Calculations on Ho₂CoPa₄O₁₄ (space group C2/m, monoclinic) with harmonic phonons (r2SCAN+U, with PBEsol+U's Born charges) yield a lowest optical phonon at Γ (negative if imaginary) by r2SCAN+U of 26 cm⁻¹, a highest phonon at Γ without the LO shift by r2SCAN+U of 665 cm⁻¹, a lowest phonon among the waves that double the cell (negative if imaginary) by r2SCAN+U of -78 cm⁻¹, a most imaginary phonon (negative, or 0 if there is none) by r2SCAN+U of -78 cm⁻¹ and a top of the phonon spectrum by r2SCAN+U of 672 cm⁻¹.

With harmonic phonons (r2SCAN+U, with PBE+U's Born charges), we obtain for cubic RbNiF₃ (space group Pm3̄m, cubic) (element: Ni) a lowest optical phonon at Γ (negative if imaginary) by r2SCAN+U of 132 cm⁻¹, a highest phonon at Γ without the LO shift by r2SCAN+U of 388 cm⁻¹, a lowest phonon among the waves that double the cell (negative if imaginary) by r2SCAN+U of 95 cm⁻¹, a most imaginary phonon (negative, or 0 if there is none) by r2SCAN+U of 0 cm⁻¹, a top of the phonon spectrum by r2SCAN+U of 499 cm⁻¹ and a mean phonon frequency by r2SCAN+U of 228 cm⁻¹.

With harmonic phonons (r2SCAN+U, with PBE+U's Born charges), we obtain for elpasolite Rb₂KFeF₆ (element: K) a lowest optical phonon at Γ (negative if imaginary) by r2SCAN+U of -56 cm⁻¹, a highest phonon at Γ without the LO shift by r2SCAN+U of 539 cm⁻¹, a lowest phonon among the waves that double the cell (negative if imaginary) by r2SCAN+U of -53 cm⁻¹, a most imaginary phonon (negative, or 0 if there is none) by r2SCAN+U of -56 cm⁻¹ and a top of the phonon spectrum by r2SCAN+U of 543 cm⁻¹.

Calculations on RbTiF₅ (space group P6₃/m, hexagonal) (element: Ti) with r2SCAN+U, harmonic yield a lowest optical phonon at Γ (negative if imaginary) by r2SCAN+U of 47 cm⁻¹, a highest phonon at Γ without the LO shift by r2SCAN+U of 686 cm⁻¹, a lowest phonon among the waves that double the cell (negative if imaginary) by r2SCAN+U of 28 cm⁻¹, a most imaginary phonon (negative, or 0 if there is none) by r2SCAN+U of 0 cm⁻¹, a top of the phonon spectrum by r2SCAN+U of 744 cm⁻¹ and a mean phonon frequency by r2SCAN+U of 262 cm⁻¹.

With harmonic phonons (r2SCAN+U, with PBE+U's Born charges), we obtain for BaCo₂O₃ (space group Imm2, orthorhombic) a lowest optical phonon at Γ (negative if imaginary) by r2SCAN+U of 93 cm⁻¹, a highest phonon at Γ without the LO shift by r2SCAN+U of 538 cm⁻¹, a lowest phonon among the waves that double the cell (negative if imaginary) by r2SCAN+U of 62 cm⁻¹, a most imaginary phonon (negative, or 0 if there is none) by r2SCAN+U of 0 cm⁻¹, a top of the phonon spectrum by r2SCAN+U of 599 cm⁻¹ and a mean phonon frequency by r2SCAN+U of 265 cm⁻¹.

With harmonic phonons (r2SCAN+U, with PBEsol's Born charges), we obtain for TiF₂ (space group Fm3̄m, cubic) a lowest optical phonon at Γ (negative if imaginary) by r2SCAN+U of 317 cm⁻¹, a highest phonon at Γ without the LO shift by r2SCAN+U of 369 cm⁻¹, a lowest phonon among the waves that double the cell (negative if imaginary) by r2SCAN+U of 169 cm⁻¹, a most imaginary phonon (negative, or 0 if there is none) by r2SCAN+U of 0 cm⁻¹, a top of the phonon spectrum by r2SCAN+U of 460 cm⁻¹ and a mean phonon frequency by r2SCAN+U of 289 cm⁻¹.

With r2SCAN+U, harmonic, we obtain for CeMgF₆ (space group R3̄, rhombohedral) a lowest optical phonon at Γ (negative if imaginary) by r2SCAN+U of 91 cm⁻¹, a highest phonon at Γ without the LO shift by r2SCAN+U of 571 cm⁻¹, a lowest phonon among the waves that double the cell (negative if imaginary) by r2SCAN+U of 45 cm⁻¹, a most imaginary phonon (negative, or 0 if there is none) by r2SCAN+U of 0 cm⁻¹, a top of the phonon spectrum by r2SCAN+U of 595 cm⁻¹ and a mean phonon frequency by r2SCAN+U of 255 cm⁻¹.